Computed values

At the r2SCAN+rVV10 level, bismuth molybdenum oxide (BiMoO₃) in P1, #1 shows a ρ of 7.61 g/cm3, an E_hull (compound itself excluded from the hull) of 59 meV atom⁻¹, a cohesive energy per atom of 5.14 eV per atom and a total DOS at the Fermi energy of 0.22 per eV per atom.
At the DFT (r2SCAN) level, iron cobalt nitride (Fe₃Co₃N₂) in P321, #150 shows a ρ of 7.68 g/cm3, an E_hull (compound itself excluded from the hull) of 233 meV atom⁻¹, a cohesive energy per atom of 4.65 eV per atom and a total DOS at the Fermi energy of 0.55 per eV per atom.
At the r2SCAN+rVV10 level, iron niobium antimonide (Fe₂NbSb) in Pmn2₁, #31 (no spin) shows a ρ of 9.34 g/cm3, a cohesive energy per atom of 4.48 eV per atom and a total DOS at the Fermi energy of 0.468 per eV per atom.
According to r2SCAN+U, Cu2MoO5 in C2/m has a ρ of 4.69 g/cm3 and an E_hull (compound itself excluded from the hull) of 28 meV atom⁻¹.
At the r2SCAN+U level, SrBiCdFeO₆ in Pc, #7 shows a ρ of 7.32 g/cm3 and an E_hull (compound itself excluded from the hull) of 37 meV atom⁻¹.
According to r2SCAN+U, LiMnO2 in I41/a has a ρ of 4.24 g/cm3 and an E_hull (compound itself excluded from the hull) of 37 meV atom⁻¹. Experimentally, LiMnO2 (orthorhombic, Pmmn) has a density of 4.2 g/cm³.
According to DFT (r2SCAN), tantalum lead selenide (Ta₂PbSe) in P4/nmm, #129 has a ρ of 11.79 g/cm3, an E_hull (compound itself excluded from the hull) of 23 meV atom⁻¹, a cohesive energy per atom of 5.69 eV per atom and a total DOS at the Fermi energy of 0.61 per eV per atom.
According to DFT (r2SCAN), lithium titanium vanadium nitride (Li₂Ti₂VN₅) in P1̄, #2 has a ρ of 3.54 g/cm3, an E_hull (compound itself excluded from the hull) of 5 meV atom⁻¹ and a cohesive energy per atom of 5.49 eV per atom.